DFT results

At the r2SCAN meta-GGA level, substitutional P on the Se site (next to 1 Bi and 3 In) in indium bismuth selenide In₂BiSe₄ in Imma (1 out of 16) shows a unit-cell parameter a of 8.270 Å, a unit cell dimension b of 8.338 Å, a c-axis length of 11.85 Å, an average distance from the dopant site to its 4 nearest neighbors of 2.646 Å and a volume change per atom of -1.413 %.
According to DFT (PBEsol), a neutral Si-on-As antisite in Cd₂SnSiAs₄ in I-42m (supercell of 32 atoms) has a density of states within about 0.4 eV of the Fermi energy of 0.219 states/eV per atom.
According to r2SCAN meta-GGA, Fr₂Ag₄Cu₂TeS₃ in Cm has an E_form of -0.51 eV per atom.
At the HSE06 hybrid DFT level, Ga5AlN3Sb3 in Cm shows a volume per atom of 18.3 Å³/atom.
At the PBEsol+DMFT level, a (100) slab of Co₂Ni₃Cu₂ intermetallic in I4mm (film thickness 3.7 Å) shows a maximum dynamically screened moment of a d shell in the paramagnetic state of 1.484 μB, a largest instantaneous d-shell moment m_inst of 1.819 μB and a mass enhancement factor of 3.856.
At the PBEsol+DMFT level, MnCu4S5 in I-4 shows a maximum dynamically screened moment of a d shell in the paramagnetic state of 1.453 μB, a largest instantaneous d-shell moment m_inst of 2.410 μB and a mass enhancement factor of 2.671.
At the vdW-DF-cx level, the titanium manganese sulfide TiMnS₄ in C2/m shows a magnetic moment of 0.48 Bohr magnetons per atom.
At the r2SCAN meta-GGA level, substitutional Bi on the Mg site in MgLaNO in Pca2₁ (1 out of 8) shows a unit-cell parameter a of 5.766 Å, a unit cell dimension b of 8.243 Å, a c-axis length of 5.439 Å, an average distance from the dopant site to its 4 nearest neighbors of 2.270 Å and a volume change per atom of 2.828 %.
At the r2SCAN+SOC level, Ba₂ZnIn intermetallic in Fm-3m shows a volume per atom of 36.7 Å³/atom.
At the r2SCAN+D3(BJ) level, a two-dimensional crystal of Sr₂TeBr₂ in R-3m (layer number N = 1) shows an energy of cleavage of 0.17 J/m^2.
At the DFT (PBEsol) level, a neutral C vacancy (next to 2 Ta and 4 Ti) in Ti3TaC2 in R-3m (24-atom cell) shows a density of states within about 0.4 eV of the Fermi energy of 0.722 states/eV per atom.
According to HSE06 hybrid DFT, the (10-10) surface of AgMnSe2 in P-3m1 (13.0 Å film) (remark: doubtful: it includes the strain energy of another functional's geometry) has a surface energy γ of 0.30 J/m^2.
According to DFT-LDA, substitutional Bi on the Sb site (site 3 of 4) in indium gallium antimonide In₅Ga₂Sb₇ in I-4m2 (1 out of 14) has a theoretical gap between the highest occupied and lowest unoccupied levels of 0.000 eV.
At the HSE06 hybrid DFT level, substitutional Se on the F site (site 1 of 3) in Na₃ScF₆ (sodium hexafluoroscandate) in P2₁/c (1 out of 24) shows a unit-cell parameter a of 5.781 Å, a unit cell dimension b of 5.902 Å, a c-axis length of 9.981 Å, an average distance from the dopant site to its 3 nearest neighbors of 2.682 Å and a volume change per atom of 5.125 %.
At the mTASK level, a neutral Ti-on-Hf antisite in hafnium zirconium titanium nitride Hf₃Zr₃TiN₈ in R-3m (supercell of 30 atoms) shows a density of states within about 0.4 eV of the Fermi energy of 0.214 states/eV per atom.
At the r2SCAN+SOC level, a (11-20) slab of CsAuF₆ (cesium hexafluoroaurate(V)) in R-3 (film thickness 4.0 Å) shows an electron affinity χ of 6.07 eV.
At the SCAN+rVV10 level, a (11-20) slab of magnesium vanadium nitride MgVN₂ in R-3m (film thickness 5.8 Å) (remark: doubtful: it includes the strain energy of another functional's geometry) shows a surface energy γ of 2.31 J/m^2.
According to r2SCAN meta-GGA, Pb substituting for Cu in Cu2Al3 in P-3m1 (1 in 12) has a density of states within about 0.4 eV of the Fermi energy of 0.265 states/eV per atom.
At the r2SCAN+SOC level, the zirconium hafnium selenide ZrHf₂Se in Cmcm shows an E_form of -0.70 eV per atom.
According to DFT-LDA, a (001) slab of rubidium sodium cadmium oxide RbNaCdO₂ in C2/c (film thickness 4.8 Å) (remark: doubtful: it includes the strain energy of another functional's geometry) has a surface energy γ of 0.52 J/m^2.
According to HSE06 hybrid DFT, a (100) slab of cesium ytterbium chloride Cs₂YbCl₄ in I4/mmm (film thickness 5.3 Å) (remark: doubtful) has a theoretical Eg (direct) of 2.800 eV.
According to r2SCAN meta-GGA, Cu substituting for Au in Ba2AuZn3 in Fmmm (1 in 4) has a substitution energy E_sub of 1.51 eV.
According to optPBE-vdW, the barium zinc aluminum silicide BaZnAlSi₂ in I-4m2 has a density of states within about 0.4 eV of the Fermi energy of 0.375 states/eV per atom.
According to MACE-MPA-0 (machine-learned potential), a (010) slab of cesium beryllium oxide Cs₂BeO₂ in C2/m (film thickness 5.9 Å) has a surface energy γ of 0.11 J/m^2.